{"formula": "amorphous form of InGaZnO4", "case": "Ga atom (bonded to 4 O; 3.90 Å from the defect) at interstitial H (charge -1; as a hydroxyl; nearest metals Zn at 2.6 Å, Zn at 2.7 Å, In at 2.7 Å, In at 2.9 Å and Zn at 3.4 Å)", "xc": "LAK on r2SCAN geometries", "remark": "such values missed their lab check; a learned potential made the glass; it may ionize in a larger cell; metals trap two of the electrons, and in HSE06 such forms are almost never as stable as charge +1", "⁷¹Ga quadrupole coupling C_Q (eQV_zz/h) [MHz]": -12.1}